Calculated properties

compound	symmetry	case	functional	average DOS within approximately ±0.4 eV of the Fermi level [states/eV per atom]
HfSnSe2Te2	P3m1	Sb_{Te} (next to 3 Hf), 1 out of 8	r²SCAN+D3(BJ)	0.293